Relaxed structures from a DFT study of interstitial O near the interface of Hf0.5Zr0.5O2/SiO2 on Si(001)

They can include metastable forms and reference structures, such as a clean host or a free molecule. Learned potentials proposed many of the starting structures, and made any amorphous part.

A periodic cell (H4Hf17O131Si122Zr16, charge -2), relaxed in r2SCAN:
290
Lattice="10.8885 0 0 0 10.8885 0 1.0861 -0.355 38.0228" pbc="T T T"
O 2.88 2.722 0.144
O 8.347 8.104 0.199
Si 4.052 3.856 0.291
Si 9.482 9.269 0.261
Si 1.614 1.729 0.423
Si 2.03 7.051 0.376
Si 4.136 9.384 0.425
Si 7.225 6.968 0.505
Si 7.53 1.798 0.571
Si 9.209 3.575 0.608
Si 0.271 8.151 1.542
Si 2.857 0.048 1.618
Si 8.51 0.019 1.715
Si 5.7 2.784 1.659
Si 3.052 5.463 1.723
Si 8.339 5.381 1.802
Si 5.664 8.194 1.754
Si 0.129 2.762 1.861
Si 4.305 1.374 2.982
Si 9.82 6.791 3.001
Si 1.565 9.524 3.006
Si 1.593 4.153 3.078
Si 4.375 6.796 3.135
Si 7.069 9.569 3.056
Si 9.816 1.287 3.199
Si 6.962 4.098 3.168
Si 5.666 0.022 4.394
Si 2.964 2.734 4.384
Si 0.251 5.486 4.449
Si 2.948 8.182 4.397
Si 8.442 8.161 4.377
Si 8.386 2.698 4.451
Si 5.681 5.462 4.543
Si 0.293 10.831 4.5
Si 1.647 1.364 5.798
Si 7.022 1.352 5.797
Si 4.29 4.073 5.812
Si 9.775 4.082 5.786
Si 1.609 6.835 5.796
Si 7.099 6.828 5.814
Si 4.327 9.533 5.776
Si 9.776 9.489 5.806
Si 8.405 -0.016 7.132
Si 0.259 2.719 7.147
Si 5.676 2.721 7.149
Si 2.995 0.011 7.171
Si 8.435 5.44 7.174
Si 2.955 5.463 7.153
Si 0.248 8.149 7.176
Si 5.706 8.181 7.154
Si 9.764 1.349 8.494
Si 4.363 1.367 8.541
Si 1.613 4.098 8.512
Si 7.041 4.072 8.508
Si 4.345 6.798 8.515
Si 1.618 9.516 8.51
Si 7.076 9.529 8.528
Si 9.791 6.793 8.553
Si 11.11 -0.036 9.847
Si 5.743 0.013 9.89
Si 8.386 2.695 9.863
Si 3.012 2.771 9.864
Si 5.702 5.431 9.886
Si 11.147 5.428 9.9
Si 3.002 8.177 9.876
Si 8.416 8.154 9.907
Si 1.621 1.358 11.095
Si 9.721 4.072 11.204
Si 1.643 6.804 11.228
Si 4.405 9.531 11.229
Si 7.075 1.348 11.311
Si 4.383 4.087 11.307
Si 7.044 6.788 11.266
Si 9.761 9.519 11.288
Si 11.099 2.637 12.423
Si 3.036 0.089 12.452
Si 8.395 5.422 12.626
Si 3.026 5.506 12.62
Si 11.17 8.15 12.594
Si 8.385 -0.052 12.714
Si 5.745 2.713 12.71
Si 5.725 8.162 12.659
Si 1.579 4.013 13.675
Si 1.741 9.57 13.761
Si 9.856 1.301 13.938
Si 4.333 1.324 14.007
Si 9.813 6.784 13.959
Si 7.096 4.07 14.109
Si 4.331 6.876 14.085
Si 7.061 9.465 14.173
Si 2.647 2.551 15.116
Si 11.047 5.158 15.098
Si 0.627 0.151 15.169
Si 8.838 2.918 15.267
Si 3.348 8.741 15.251
Si 5.157 10.385 15.272
Si 5.92 5.713 15.38
Si 8.314 7.826 15.472
O 1.654 1.336 15.587
O 9.948 4.064 15.676
O 7.124 6.763 15.733
H 0.978 5.79 16.151
O 2.829 3.541 16.334
O 8.452 2.11 16.625
O 11.243 10.217 16.561
H 5.446 -0.088 16.672
O 5.13 5.42 16.724
O 2.546 8.657 16.706
O 8.978 8.088 16.955
O 6.969 3.98 17.604
Si 1.334 9.361 17.558
O 4.692 2.923 17.836
Si 8.024 2.881 18.017
Si 2.978 3.461 18.003
O 10.114 5.892 17.952
O 1.206 3.991 18.149
Si 5.29 4.424 18.059
Si 9.86 7.462 18.186
O 11.275 8.249 18.25
O 2.59 1.973 18.617
O 9.422 3.451 18.67
Si 10.7 4.508 18.655
O 3.645 4.792 18.683
O 1.999 10.284 18.704
O 7.388 1.78 19.04
O 6.009 5.316 19.31
Si 2.032 0.817 19.506
O 9.064 7.689 19.622
O 11.38 1.197 19.894
O 6.568 10.238 19.984
Si 7.421 0.734 20.248
O 10.798 4.939 20.242
O 8.995 0.354 20.491
Si 6.292 5.201 20.839
O 2.859 0.635 20.905
Si 10.314 1.067 21.054
Si 9.232 8.024 21.198
Hf 5.955 8.866 21.245
O 7.769 4.789 21.403
O 6.185 6.723 21.47
O 10.359 9.058 21.522
O 5.256 4.157 21.568
O 6.959 1.359 21.668
O 3.237 5.809 21.739
Zr 9.773 4.539 21.775
O 10.01 2.475 21.894
O 7.822 8.554 21.932
O 4.103 8.323 21.97
O 2.779 3.206 22.235
O 9.438 6.695 22.175
O 1.514 7.737 22.182
Si 3.844 4.407 22.252
O 10.952 0.341 22.376
Si 2.984 7.236 22.413
O 5.444 10.282 22.59
Hf 3.075 1.103 22.78
Zr 11.536 9.288 23.119
O 11.28 4.845 23.181
Zr 7.535 6.577 23.206
O 2.538 10.031 23.32
Hf 6.535 0.911 23.537
O 4.833 1.967 23.609
O 1.542 1.86 23.789
O 3.8 4.623 23.928
O 6.419 5.022 23.906
Hf 10.386 1.602 23.958
O 8.367 1.99 24.03
O 8.838 4.874 23.979
O 3.288 7.24 24.094
O 5.845 7.61 24.071
Zr 4.425 9.213 24.125
Hf 1.807 3.872 24.226
Zr 10.368 6.091 24.719
O 11.417 7.903 24.706
O 10.587 -0.197 24.795
O 8.611 7.443 24.78
O 6.197 10.19 24.922
Hf 5.007 5.975 25.038
O 3.666 0.373 25.139
Zr 7.5 3.651 25.065
O 10.943 3.112 25.314
O 1.327 5.532 25.499
O 6.535 1.72 25.572
Zr 4.496 2.254 25.759
O 2.652 3.057 25.974
O 5.556 4.066 26.028
Hf 2.098 7.36 26.038
O 3.674 8.792 26.068
O 6.631 6.33 26.41
O 9.729 6.046 26.63
O 3.709 6.075 26.568
O 8.588 9.77 26.552
Zr 6.796 -0.209 26.781
Hf 8.252 7.603 26.776
Hf 10.492 10.466 26.82
O 1.417 0.814 26.942
O 1.232 9.157 26.924
Zr 3 10.505 26.943
O 7.959 3.78 26.988
O 9.889 1.492 27.127
Hf 0.881 2.752 27.191
O 4.678 0.934 27.413
O 6.469 8.851 27.624
Zr 6.446 4.95 27.953
O 1.818 6.894 28.096
O 9.919 7.963 28.083
O 7.248 1.164 28.245
O 10.35 3.957 28.262
O 2.186 3.799 28.398
Hf 8.838 2.541 28.456
O 4.844 3.694 28.549
Zr 3.3 5.512 28.544
O 7.987 6.193 28.613
Hf 9.917 5.907 28.78
O 5.154 6.444 28.931
O 10.568 10.366 28.939
Zr 11.665 8.544 29.04
O 2.742 9.707 28.951
Zr 5.565 1.898 29.261
Hf 5.742 8.363 29.45
O 0.87 1.898 29.455
O 7.248 3.484 29.488
O 5.366 10.492 29.733
O 3.683 1.511 29.973
O 11.008 6.965 30.201
Hf 2.324 2.987 30.27
O 9.208 1.893 30.359
O 2.856 5.129 30.458
O 7.345 8.225 30.46
Hf 3.558 10.37 30.59
Zr 10.848 0.513 30.663
O 9.508 4.677 30.824
O 4.389 8.49 30.985
O 0.885 9.383 30.978
O 5.81 2.515 31.34
Zr 7.883 3.264 31.483
O 1.939 0.873 31.703
O 1.02 3.695 31.735
Si 10.545 4.516 32.036
Si 7.676 8.441 32.022
O 3.472 3.388 32.156
O 7.053 4.979 32.17
Hf 11.13 7.88 32.207
O 2.364 7.236 32.345
O 9.139 7.892 32.301
O 9.851 0.13 32.397
O 7.427 9.992 32.392
Zr 2.48 5.197 32.547
Si 4.802 2.616 32.612
O 11.19 5.832 32.707
O 7.771 1.738 32.752
O 3.195 9.857 32.795
O 6.481 7.633 32.867
Si 8.373 0.273 33.023
O 4.242 1.142 33.023
Hf 4.035 7.976 33.027
Si 2.732 0.493 33.086
O 4.714 5.975 33.056
O 9.753 3.607 33.166
Si 6.36 5.98 33.194
O 5.417 3.344 33.942
O 11.186 8.724 34.014
O 1.913 0.792 34.415
O 2.413 5.23 34.519
O 8.224 0.076 34.647
O 7.177 5.864 34.607
Si 9.975 3.453 34.817
O 3.396 7.653 34.904
O 11.499 2.897 35.171
O 9.251 7.482 35.34
O 8.786 2.52 35.356
O 3.472 2.568 35.433
O 9.628 4.926 35.38
Si 10.749 8.156 35.447
Si 1.948 1.969 35.538
Si 5.1 2.824 35.467
Si 2.435 6.488 35.533
O 6.186 1.598 35.625
Si 8.479 6.076 35.567
Si 7.797 1.261 35.656
O 11.814 7.003 35.842
O 5.439 3.833 36.708
O 10.804 9.247 36.685
O 1.872 1.277 37.005
O 2.881 5.913 36.991
O 7.868 6.008 37.072
O 8.153 0.795 37.154
H 5.874 9.598 37.237
H 10.782 3.646 37.304
O 4.145 7.891 37.966

A periodic cell (H4Hf17O131Si122Zr16), relaxed in r2SCAN:
290
Lattice="10.8885 0 0 0 10.8885 0 1.0861 -0.355 38.0228" pbc="T T T"
O 2.866 2.729 0.133
O 8.335 8.108 0.191
Si 4.042 3.859 0.28
Si 9.473 9.27 0.256
Si 1.605 1.73 0.412
Si 2.023 7.053 0.372
Si 4.124 9.388 0.407
Si 7.22 6.966 0.497
Si 7.526 1.8 0.56
Si 9.202 3.581 0.592
Si 0.263 8.156 1.534
Si 2.849 0.054 1.605
Si 5.693 2.79 1.643
Si 8.504 0.025 1.707
Si 3.049 5.469 1.716
Si 5.654 8.199 1.736
Si 0.121 2.771 1.846
Si 8.335 5.385 1.794
Si 4.295 1.384 2.967
Si 9.81 6.8 2.991
Si 1.554 9.536 2.993
Si 7.056 9.578 3.039
Si 1.582 4.163 3.064
Si 4.366 6.809 3.123
Si 9.807 1.3 3.187
Si 6.95 4.106 3.154
Si 5.656 0.036 4.376
Si 2.955 2.747 4.368
Si 8.375 2.711 4.436
Si 0.242 5.499 4.435
Si 2.939 8.197 4.382
Si 8.43 8.175 4.361
Si 0.284 -0.043 4.487
Si 5.673 5.476 4.529
Si 1.635 1.383 5.782
Si 7.009 1.369 5.779
Si 4.278 4.09 5.796
Si 9.762 4.099 5.769
Si 7.087 6.847 5.799
Si 1.597 6.853 5.779
Si 9.762 9.507 5.789
Si 4.314 9.552 5.758
Si 8.392 0.005 7.113
Si 0.247 2.741 7.129
Si 5.668 2.742 7.132
Si 2.941 5.482 7.133
Si 5.694 8.204 7.134
Si 2.983 0.032 7.154
Si 8.425 5.461 7.157
Si 0.235 8.17 7.158
Si 4.348 1.392 8.52
Si 9.749 1.373 8.472
Si 1.595 4.126 8.495
Si 7.031 4.096 8.491
Si 4.328 6.822 8.489
Si 9.777 6.817 8.535
Si 1.602 9.541 8.49
Si 7.06 9.556 8.509
Si 11.093 -0.008 9.823
Si 8.381 2.724 9.845
Si 2.997 2.799 9.839
Si 2.986 8.198 9.849
Si 5.728 0.043 9.87
Si 5.686 5.461 9.86
Si 11.133 5.458 9.888
Si 8.402 8.182 9.883
Si 1.604 1.389 11.068
Si 9.713 4.099 11.197
Si 1.627 6.84 11.215
Si 7.024 6.82 11.236
Si 4.386 9.553 11.198
Si 7.062 1.384 11.286
Si 4.362 4.123 11.279
Si 9.746 9.547 11.261
Si 3.003 0.102 12.412
Si 11.104 2.672 12.416
Si 3.015 5.544 12.604
Si 8.368 5.46 12.599
Si 5.713 8.201 12.631
Si 11.155 8.191 12.579
Si 8.368 -0.021 12.68
Si 5.726 2.756 12.675
Si 1.571 4.067 13.685
Si 1.712 9.619 13.763
Si 4.321 1.337 13.936
Si 9.839 1.327 13.903
Si 9.775 6.832 13.926
Si 7.056 4.124 14.09
Si 4.298 6.945 14.066
Si 7.039 9.511 14.14
Si 2.659 2.554 15.051
Si 10.984 5.197 15.059
Si 0.604 0.21 15.167
Si 8.804 2.94 15.202
Si 3.327 8.804 15.245
Si 5.142 10.429 15.245
Si 5.9 5.814 15.347
Si 8.294 7.895 15.437
O 1.602 1.431 15.591
O 9.908 4.083 15.665
O 7.127 6.806 15.77
H 0.897 5.818 16.137
O 3.053 3.379 16.398
O 8.356 2.103 16.55
H 5.429 -0.027 16.644
O 11.264 10.319 16.595
O 2.548 8.717 16.721
O 5.153 5.546 16.78
O 8.981 8.208 16.902
O 6.414 3.444 17.438
Si 1.349 9.439 17.57
Si 7.85 2.814 17.919
Si 2.58 3.429 17.947
Si 5.352 4.538 18.02
O 10.095 6.042 17.961
O 1.061 4.042 18.079
Si 9.825 7.624 18.169
O 11.268 8.345 18.259
O 9.146 3.684 18.401
O 2.666 1.956 18.583
O 3.858 4.221 18.599
Si 10.487 4.602 18.605
O 2.031 10.321 18.746
O 7.403 1.882 19.142
O 6.206 5.057 19.284
Si 2.099 0.827 19.577
O 9.003 7.878 19.568
O 0.59 1.323 19.935
O 6.595 10.396 19.882
O 10.674 4.798 20.194
Si 7.53 0.779 20.299
O 5.993 7.357 20.315
O 9.115 0.405 20.395
O 2.961 0.671 20.93
Si 6.39 4.852 20.85
Si 10.394 1.098 21.084
Si 9.056 8.053 21.173
Hf 5.871 9.16 21.193
O 7.814 4.318 21.301
O 6.215 6.438 21.436
O 5.186 3.991 21.502
O 3.319 5.838 21.696
O 10.197 8.979 21.708
O 7.106 1.242 21.772
Zr 9.757 4.53 21.868
O 10.068 2.469 21.953
O 9.157 6.617 21.97
O 7.647 8.588 21.951
O 1.572 7.786 22.127
O 4.177 8.357 22.082
O 2.757 3.209 22.258
Si 3.831 4.403 22.259
O 10.99 0.305 22.365
Si 3.028 7.257 22.419
O 5.128 10.577 22.649
Hf 3.202 1.081 22.874
O 11.307 4.876 23.21
Zr 11.53 9.259 23.16
Zr 7.549 6.754 23.385
O 2.513 10.046 23.403
Hf 6.491 0.962 23.649
O 4.866 2.116 23.739
O 1.575 1.817 23.825
O 6.435 5.112 23.78
O 3.785 4.677 23.9
Hf 10.418 1.576 23.99
O 8.845 4.948 23.983
O 8.383 2.053 24.075
O 3.29 7.235 24.102
O 5.848 7.663 24.133
Hf 1.838 3.826 24.245
Zr 4.407 9.264 24.166
O 11.457 7.828 24.704
Zr 10.415 6.025 24.847
O 8.717 7.491 24.849
O 10.577 10.652 24.794
O 6.288 10.167 24.862
Zr 7.505 3.69 25.026
Hf 5.003 5.976 25.01
O 3.75 0.395 25.188
O 10.958 3.124 25.312
O 1.376 5.487 25.574
O 6.556 1.687 25.671
O 5.593 4.098 25.892
Zr 4.558 2.281 26.026
O 2.683 3.045 25.985
Hf 2.128 7.343 26.046
O 3.681 8.779 26.082
O 6.705 6.264 26.349
O 3.757 6.064 26.577
O 8.603 9.729 26.612
O 9.747 6.003 26.71
Hf 10.494 10.462 26.838
Zr 6.781 10.624 26.796
O 1.437 0.8 26.928
Hf 8.265 7.585 26.871
O 1.212 9.118 26.93
O 7.978 3.74 26.953
Zr 2.995 10.467 26.973
O 9.92 1.491 27.107
Hf 0.898 2.737 27.212
O 4.763 0.706 27.48
O 6.474 8.762 27.633
Zr 6.448 4.87 27.89
O 1.857 6.9 28.115
O 4.954 3.328 28.178
O 9.886 7.904 28.18
O 7.329 1.05 28.27
O 10.367 3.926 28.287
O 2.244 3.751 28.411
Hf 8.846 2.504 28.454
Zr 3.25 5.511 28.55
O 7.949 6.14 28.616
Hf 9.884 5.849 28.873
O 5.165 6.298 28.922
O 10.568 10.342 28.937
O 2.733 9.682 28.961
Zr 11.65 8.515 29.069
Zr 5.635 1.742 29.296
O 0.889 1.86 29.436
O 7.235 3.432 29.468
Hf 5.745 8.251 29.464
O 5.415 10.408 29.793
O 3.714 1.452 29.962
O 11.06 6.9 30.22
Hf 2.345 2.917 30.296
O 9.229 1.89 30.356
O 2.961 5.033 30.464
O 7.342 8.141 30.473
Hf 3.583 10.315 30.6
Zr 10.852 0.489 30.674
O 9.495 4.68 30.82
O 4.366 8.398 30.951
O 11.742 9.35 30.988
O 5.786 2.52 31.326
Zr 7.87 3.241 31.486
O 1.951 0.844 31.691
O 1.009 3.686 31.694
Si 10.536 4.494 32.032
Si 7.68 8.389 32.033
O 3.432 3.308 32.207
O 7.054 4.955 32.164
Hf 11.135 7.841 32.236
O 2.364 7.185 32.341
O 9.143 7.837 32.3
O 9.847 0.121 32.394
O 7.44 9.945 32.374
Si 4.798 2.573 32.621
Zr 2.477 5.15 32.561
O 7.74 1.693 32.714
O 11.185 5.792 32.73
O 3.197 9.812 32.764
O 6.471 7.598 32.876
Si 8.362 0.24 33.015
O 4.27 1.077 33.003
Hf 4.036 7.925 33.032
Si 2.747 0.453 33.078
O 9.738 3.568 33.139
O 4.712 5.93 33.059
Si 6.357 5.941 33.204
O 5.424 3.308 33.936
O 11.186 8.708 34.017
O 1.927 0.753 34.404
O 2.412 5.2 34.522
O 8.203 0.052 34.635
O 7.177 5.828 34.608
Si 9.968 3.421 34.799
O 3.39 7.622 34.894
O 11.494 2.86 35.138
O 8.771 2.494 35.328
O 9.251 7.457 35.331
O 3.469 2.543 35.413
O 9.629 4.896 35.355
Si 1.946 1.94 35.522
Si 5.095 2.802 35.468
Si 2.428 6.462 35.537
Si 10.744 8.137 35.452
O 6.177 1.575 35.631
Si 8.484 6.048 35.563
Si 7.787 1.237 35.652
O 11.809 6.98 35.835
O 5.43 3.826 36.694
O 10.802 9.235 36.678
O 1.864 1.264 36.993
O 2.877 5.899 36.994
O 8.158 0.782 37.147
O 7.878 5.983 37.069
H 5.859 9.604 37.219
H 10.774 3.652 37.286
O 4.129 7.897 37.951

A periodic cell (H4Hf17O131Si122Zr16), relaxed in r2SCAN:
290
Lattice="10.8885 0 0 0 10.8885 0 1.0861 -0.355 38.0228" pbc="T T T"
O 2.849 2.739 0.139
O 8.312 8.122 0.196
Si 4.029 3.862 0.285
Si 9.459 9.274 0.262
Si 1.589 1.738 0.412
Si 2.003 7.053 0.378
Si 4.1 9.395 0.416
Si 7.202 6.973 0.495
Si 7.509 1.804 0.565
Si 9.179 3.584 0.599
Si 0.238 8.152 1.541
Si 2.822 0.058 1.612
Si 5.67 2.786 1.649
Si 8.48 0.026 1.714
Si 3.026 5.468 1.723
Si 5.629 8.199 1.738
Si 0.097 2.769 1.849
Si 8.307 5.389 1.797
Si 4.265 1.385 2.974
Si 9.78 6.801 2.998
Si 1.523 9.538 2.997
Si 7.027 9.579 3.044
Si 1.553 4.164 3.069
Si 4.337 6.812 3.129
Si 9.777 1.303 3.193
Si 6.921 4.109 3.156
Si 5.621 0.033 4.383
Si 2.92 2.744 4.375
Si 8.34 2.713 4.441
Si 0.206 5.495 4.441
Si 2.904 8.196 4.386
Si 8.395 8.173 4.368
Si 5.638 5.473 4.533
Si 0.249 10.843 4.493
Si 1.597 1.379 5.79
Si 6.969 1.371 5.784
Si 4.241 4.089 5.802
Si 9.722 4.099 5.777
Si 7.048 6.843 5.806
Si 1.558 6.853 5.784
Si 9.724 9.505 5.796
Si 4.274 9.551 5.765
Si 8.349 0.004 7.115
Si 5.622 2.737 7.142
Si 11.09 2.734 7.134
Si 2.898 5.478 7.136
Si 5.649 8.197 7.139
Si 2.939 0.025 7.164
Si 8.38 5.457 7.168
Si 11.081 8.166 7.167
Si 4.296 1.389 8.532
Si 9.703 1.367 8.48
Si 1.547 4.123 8.495
Si 6.984 4.09 8.503
Si 4.279 6.817 8.495
Si 9.729 6.816 8.544
Si 1.554 9.537 8.505
Si 7.012 9.556 8.506
Si 11.039 -0.013 9.84
Si 2.93 2.79 9.848
Si 5.677 0.032 9.874
Si 8.332 2.712 9.857
Si 11.083 5.448 9.89
Si 5.63 5.453 9.866
Si 2.934 8.186 9.862
Si 8.352 8.191 9.884
Si 1.533 1.39 11.096
Si 9.669 4.088 11.202
Si 1.565 6.829 11.226
Si 6.97 6.83 11.223
Si 4.332 9.546 11.203
Si 7.012 1.363 11.295
Si 4.294 4.113 11.278
Si 9.688 9.549 11.283
Si 2.943 0.09 12.415
Si 11.026 2.659 12.467
Si 2.941 5.521 12.615
Si 8.326 5.476 12.567
Si 5.66 8.194 12.636
Si 11.09 8.181 12.592
Si 8.311 -0.028 12.72
Si 5.656 2.734 12.656
Si 1.505 4.049 13.729
Si 1.643 9.616 13.767
Si 4.263 1.316 13.937
Si 9.71 6.82 13.942
Si 9.744 1.337 13.986
Si 6.995 4.138 14.007
Si 4.231 6.934 14.048
Si 6.979 9.484 14.171
Si 2.61 2.521 15.071
Si 10.911 5.19 15.092
Si 0.537 0.191 15.196
Si 8.671 3.002 15.228
Si 3.258 8.781 15.239
Si 5.832 5.77 15.29
Si 5.074 10.408 15.256
Si 8.216 7.844 15.476
O 1.553 1.398 15.622
O 9.809 4.102 15.703
O 7.032 6.762 15.79
H 0.813 5.824 16.17
O 3.051 3.327 16.411
O 8.031 2.306 16.561
O 11.199 10.265 16.605
H 5.348 -0.044 16.656
O 5.07 5.358 16.669
O 2.476 8.652 16.707
O 8.901 8.102 16.956
Si 1.283 9.369 17.57
Si 2.57 3.373 17.954
O 10.019 5.927 18.006
Si 7.819 2.794 18.094
O 6.483 3.714 18.118
O 1.046 3.961 18.061
Si 5.234 4.738 18.137
Si 9.773 7.518 18.207
O 11.212 8.257 18.25
O 9.238 3.474 18.519
O 2.702 1.891 18.566
O 3.771 4.239 18.644
Si 10.501 4.506 18.653
O 1.984 10.255 18.729
O 7.406 1.55 19.014
O 5.691 5.833 19.256
Si 2.116 0.763 19.55
O 8.977 7.772 19.63
O 0.635 1.299 19.942
O 6.693 10.107 19.977
O 10.758 4.767 20.218
Si 7.576 0.574 20.277
O 9.185 0.341 20.412
O 7.79 4.867 20.686
Si 6.215 5.428 20.725
O 3.004 0.592 20.887
Si 10.447 1.066 21.097
Si 9.191 8.046 21.22
O 7.999 3.551 21.328
O 5.324 4.267 21.424
Hf 5.993 8.936 21.373
O 6.345 6.819 21.511
O 10.406 8.965 21.55
O 7.148 1.1 21.732
O 3.292 5.799 21.695
Zr 9.75 4.506 21.844
O 4.147 8.295 21.928
O 10.203 2.432 21.994
O 9.301 6.64 22.083
O 7.874 8.668 22.07
O 2.928 3.151 22.175
Si 3.924 4.402 22.218
O 1.559 7.691 22.198
O 11.047 0.262 22.377
Si 3.039 7.221 22.413
O 5.303 10.396 22.64
Hf 3.237 1.048 22.802
O 11.341 4.799 23.193
Zr 0.691 9.239 23.154
O 2.58 9.996 23.34
Zr 7.619 6.748 23.41
Hf 6.617 0.881 23.619
O 4.952 2.009 23.652
O 1.664 1.816 23.768
O 6.5 5.093 23.802
O 3.873 4.631 23.872
Hf 10.489 1.566 23.979
O 8.888 4.937 23.975
O 8.455 2.004 24.054
O 3.365 7.226 24.089
O 5.889 7.679 24.096
Hf 1.896 3.824 24.21
Zr 4.427 9.242 24.195
O 11.513 7.834 24.737
Zr 10.481 6.027 24.807
O 10.655 10.636 24.797
O 8.783 7.515 24.86
O 6.312 10.16 24.915
Zr 7.552 3.659 25.025
Hf 5.062 5.961 25.004
O 3.777 0.338 25.131
O 11.04 3.09 25.302
O 1.442 5.475 25.523
O 6.623 1.691 25.623
Zr 4.587 2.237 25.829
O 5.631 4.064 25.916
O 2.742 3.033 25.961
Hf 2.181 7.325 26.075
O 3.735 8.772 26.11
O 6.752 6.292 26.334
O 3.814 6.053 26.561
O 8.656 9.761 26.614
O 9.822 6.005 26.679
Zr 6.848 -0.241 26.819
Hf 10.561 10.455 26.839
O 1.494 0.798 26.918
O 8.028 3.757 26.944
Hf 8.335 7.603 26.863
O 1.292 9.127 26.945
Zr 3.052 10.48 26.99
O 9.969 1.484 27.115
Hf 0.953 2.735 27.207
O 4.759 0.857 27.426
O 6.541 8.79 27.628
Zr 6.524 4.928 27.907
O 1.924 6.874 28.114
O 9.977 7.922 28.136
O 7.327 1.128 28.26
O 10.42 3.932 28.27
O 4.939 3.605 28.396
O 2.27 3.756 28.4
Hf 8.902 2.52 28.451
Zr 3.376 5.467 28.551
O 8.038 6.177 28.602
Hf 9.972 5.864 28.843
O 5.238 6.382 28.916
O 10.631 10.34 28.937
O 2.794 9.71 28.97
Zr 0.843 8.518 29.069
Zr 5.642 1.875 29.266
O 0.927 1.867 29.43
O 7.307 3.476 29.462
Hf 5.795 8.313 29.462
O 5.446 10.458 29.731
O 3.756 1.498 29.959
O 11.102 6.923 30.214
O 9.271 1.895 30.349
Hf 2.368 2.945 30.289
O 2.961 5.073 30.454
O 7.397 8.18 30.462
Hf 3.648 10.36 30.603
Zr 10.897 0.494 30.669
O 9.551 4.692 30.807
O 4.434 8.459 30.973
O 0.906 9.365 30.99
O 5.839 2.542 31.321
Zr 7.925 3.26 31.481
O 1.99 0.867 31.681
O 1.049 3.697 31.711
Si 10.579 4.516 32.032
Si 7.721 8.411 32.026
O 3.484 3.347 32.18
O 7.091 4.97 32.155
Hf 11.173 7.866 32.236
O 2.406 7.216 32.339
O 9.183 7.857 32.298
O 9.885 0.129 32.389
O 7.474 9.966 32.374
Si 4.84 2.602 32.608
Zr 2.52 5.178 32.555
O 7.788 1.715 32.713
O 11.228 5.817 32.723
O 3.233 9.84 32.775
O 6.513 7.615 32.864
Si 8.402 0.258 33.011
O 4.301 1.107 32.984
O 4.745 5.955 33.046
Hf 4.072 7.955 33.039
Si 2.778 0.48 33.074
O 9.765 3.599 33.138
Si 6.391 5.96 33.189
O 5.448 3.332 33.935
O 11.209 8.729 34.022
O 1.948 0.781 34.391
O 2.443 5.218 34.518
O 8.237 0.07 34.631
O 7.2 5.841 34.599
Si 9.988 3.443 34.798
O 3.422 7.635 34.9
O 11.514 2.885 35.137
O 8.793 2.513 35.326
O 9.269 7.472 35.331
O 3.488 2.556 35.41
O 9.649 4.916 35.36
Si 1.962 1.961 35.517
Si 5.114 2.817 35.463
Si 2.451 6.478 35.535
Si 10.762 8.152 35.452
Si 7.808 1.254 35.644
O 6.198 1.59 35.617
Si 8.5 6.064 35.56
O 11.832 6.999 35.83
O 5.436 3.828 36.704
O 10.806 9.241 36.688
O 1.865 1.277 36.984
O 2.881 5.902 36.995
O 8.163 0.796 37.142
O 7.879 5.996 37.06
H 5.834 9.612 37.228
H 10.75 3.65 37.291
O 4.101 7.906 37.965
